Calculated properties

Within LAK on r2SCAN geometries, a Zn atom (bonded to 3 O and 1 H; to 4 O without the defect; 1.78 Å from the defect) at an O vacancy holding one H (charge +1; as H on metal; the missing O was bonded to 2 Ga and 1 Zn; nearest metals Ga at 1.9 Å, Zn at 1.9 Å, Ga at 2.4 Å, Ga at 2.4 Å and Ga at 3.4 Å) in amorphous indium gallium zinc oxide with an atomic ratio of In:Ga:Zn = 2:1:1 (remark: such values missed their lab check; a learned potential made the glass; the sign means little, as η is near 1) is found to have a ⁶⁷Zn quadrupole coupling constant (C_Q) of -17.4 MHz.
Al-substituted anatase TiO₂ with 4 Al on the Ti sublattice and 2 vacancies on the O sublattice per 16 f.u. (lowest-energy configuration found, relaxed to zero stress, space group P-1) was studied in GGA-PBEsol (remark: not checked against measurements; a lower form of the anatase cell exists), where its softest optical mode frequency at Γ (46 atoms per cell, LO-TO splitting not included) equals 81 cm⁻¹ and its maximum zone-center optical frequency ω_max for the 46-atom cell excluding LO-TO splitting equals 949 cm⁻¹.
Within rev-vdW-DF2, SiMe3(NMe2) adsorbed on TiN(111), with a full layer of O in the places of the next N, and H on one O in three (molecular adsorption, coverage 1.08 nm⁻²) (remark: not checked against measurements; an idealized termination) is found to have an adsorption energy E_ads (negative = exothermic) of -1.12 eV.
Within r²SCAN, LaPdIn₂ [Cmcm, orthorhombic] (r²SCAN meta-GGA geometry, axes labelled b, c, a from longest to shortest) is found to have a ρ₀λ product along a (constant mean free path approximation) of 18.2 ×10⁻¹⁶ Ω m², a (ρ₀λ)_b, constant mean free path of 17.2 ×10⁻¹⁶ Ω m², a ρλ along the c axis at constant λ of 17.8 ×10⁻¹⁶ Ω m² and a ρλ product (constant mean free path, from the direction-averaged conductivity) of 17.7 ×10⁻¹⁶ Ω m².